[G0W0@ωB97X-D3(BJ)//ωB97X-D3(BJ)] gaseous TeH(NMe2), name: (dimethylamido)hydridotellurium: binding energy of occupied level 1 (counted from the highest, with levels of like energy grouped) = 8.3 eV
[LAK on r2SCAN geometries] amorphous Ga-Zn oxide (Ga:Zn = 1:1), Zn atom (bonded to 4 O at 1.91 to 2.22 Å), defect-free, quenched sample 8 (remark: such values missed their lab check; a learned potential made the glass): quadrupole coupling C_Q of ⁶⁷Zn = 26.5 MHz
[ωB97M-V//r2SCAN+rVV10] clean MgO(100), reaction Mg(dmae)2* + 2 H* (on O) → Mg vacancy holding 2 H + Mg(dmae)2(g) (dmae = 2-dimethylaminoethoxide) at a top Mg atom (originally bonded to 5 O), 1.41 nm² cell (remark: not checked against measurements; a state may be metastable; crowded by its periodic images): desorption energy of the etch product = 3.61 eV
[RPBE//r2SCAN+rVV10] FeF3(01-12) at its fivefold site, reaction Fe(acac)2* + F* → Fe vacancy + FeF(acac)2(g) at a top Fe atom (originally bonded to 5 F), 1.33 nm² cell (remark: not checked against measurements; a state may be metastable; crowded by its periodic images): desorption energy of the etch product = -0.05 eV